Computed values

* 4H-SiC, C antisite on the Si site adjacent to an O interstitial, 4H polytype, charge 0, on the Si site with 4 C at 1.88 to 1.89 Å and the C site with 4 Si at 1.88 to 1.90 Å, atom: Si with 1 O at 1.61 Å and 3 C at 1.84 to 1.85 Å, 1.6 Å from the defect: HSE06 ΔSCF on r²SCAN geometries (remark: such values missed their lab check; the frozen core may make Si's shifts 10 to 20% too large) Si 2p binding energy shift with respect to the corresponding site in the pristine bulk 0.24 eV, Si 2p core-level shift with respect to the site-averaged pristine bulk value 0.26 eV
* amorphous HfO2 with 6.7 OH per nm², reaction Ru(dmpd)2 → Ru(dmpd)* + dmpd* (Ru(dmpd)2 = bis(2,4-dimethylpentadienyl)ruthenium), 1.19 nm² cell, gas at 10 Pa: transition-state theory on ωB97M-V//r²SCAN+rVV10 (remark: r2SCAN+rVV10 missed its lab check on sticking probabilities; a lower path may exist; crowded by its periodic images; one patch of a glass that a learned potential made; other bonds change too; the saddle may be that of another motion; with estimated vibrations) log10 of the rate constant from the adsorbed state in s⁻¹ at 250 °C -17.1
* interstitial H in non-crystalline In-Zn oxide of metal ratio In:Zn = 1:3, 153-atom sample no. 1: DD-PBE0 + transition-state theory with r²SCAN prefactors (remark: a learned potential made the glass; the activation energy is too high, to judge by measurements) base-10 logarithm of the defect diffusivity in cm²/s at 100 °C in the +1 charge state -16.7, base-10 logarithm of the defect diffusivity in cm²/s at 200 °C in the +1 charge state -13.4, base-10 logarithm of the defect diffusivity in cm²/s at 300 °C in the +1 charge state -11.3, base-10 logarithm of the defect diffusivity in cm²/s at 400 °C in the +1 charge state -9.9
* alpha-Al2O3 (R-3c), F on O's site next to interstitial H, charge -2, atom: F with 2 Al at 1.71 to 1.83 Å and 1 O at 2.22 Å, part of the defect: PBEsol ΔSCF on r²SCAN geometries (remark: such values missed their lab check, which had only other elements) F 1s BE shift referenced to the fluorine-on-oxygen defect with charge +1 -3.38 eV
* rutile polymorph of TiO2, (100) film strained 50% of the way to the lattice of RuO2, space group Pnn2: LDA (remark: not checked against measurements) calculated E_gap 1.83 eV
* dried a-SiO2 with strained, exposed Si atoms and 1.4 free OH groups per nm², C atom (in C3H5O2; bonded to 3 H and C) of reacted EtCOOH (split into C3H5O2 (on Si) and H (on O)), coverage 0.69 per nm²: HSE06 ΔSCF on r²SCAN+rVV10 geometries (remark: its lab check passed, but had no case like this; one small patch, and a learned potential made the glass; the surface is metastable, as it has a lower form; other products may be lower) binding energy E_b of the carbon 1s level with respect to the vacuum level of the surface without adsorbates (calibrated to one measured line) 291.22 eV
* NbSi2(10-11) (#181), outer planes as cut: NbSi/Si/Si2/Si at depths of 0.0/0.5/1.2/1.8 Å: r²SCAN+rVV10//rev-vdW-DF2 (remark: not checked against measurements) surface energy per unit area (at mid-range chemical potentials) 2.56 J/m2
* dissociation of adsorbed SiHF into adsorbed SiF and adsorbed H on the Ru/Si-terminated (110) surface of CsCl-type RuSi: r²SCAN+rVV10//rev-vdW-DF2 (remark: the same calculation in rev-vdW-DF2 missed its lab check) E_TS − E_IS, with the adsorbed reactant as initial state 0.63 eV
* Sr3Hg2 (#127), r2SCAN structure: HSE06 (remark: a lower, magnetic state may exist) mean Fermi velocity v_F 4.96 ×10⁵ m/s
* Si (#227), In_Si at the 30° Shockley partial, Burgers vector 1/6⟨112⟩, line along ⟨110⟩, glide plane (111), core structure: glide set, with its core atoms paired along the line, one defect per 15.4 Å of line: HSE06 on r²SCAN geometries (remark: not checked against measurements) stable q (core site, E_F − E_V = E_g/2) -1 e, ground-state charge of the defect in bulk material away from the dislocation, E_F at the middle of the band gap -1 e, charge transition level ε(0/-1) at the dislocation core, relative to the bulk VBM 0.35 eV, Fermi level above the bulk VBM at which the defect in the bulk changes between charge states 0 and -1 0.13 eV
* wurtzite-structure AlN with 33.3% of its cation sites occupied by Gd, (0001) film at +2% biaxial strain, one quasi-random Al32Gd16N48 cell, single domain: r²SCAN+rVV10 (remark: not checked against measurements) elastic constant C11 231 GPa, elastic constant C12 114 GPa, elastic constant C13 111 GPa, elastic constant C33 220 GPa, elastic constant C44 79 GPa
* amorphous indium gallium zinc oxide with an atomic ratio of In:Ga:Zn = 5:1:3, In atom (bonded to 5 O; 2.82 Å from the defect) at interstitial H (charge -1; as a hydroxyl; nearest metals Zn at 2.6 Å, In at 2.8 Å, In at 2.9 Å, In at 3.1 Å and In at 3.1 Å): LAK on r²SCAN geometries (remark: such values missed their lab check, which had only other elements; a learned potential made the glass; metals trap two of the electrons, and in HSE06 such forms are almost never as stable as charge +1; includes a lasting rearrangement of the glass) C_Q(¹¹⁵In) -234 MHz